Simulation summary

With DFT-r2SCAN, we obtain for F trapped at a vacancy of Si in ZrSi2 [Cmcm] (the lowest of the inequivalent Si sites, F next to 2 Zr and 3 Si) a shortest F-Zr distance of 2.23 Å, a shortest F-Si distance of 2.81 Å and a distance of F from the nearest ideal Si site (a vacated one) of 0.76 Å.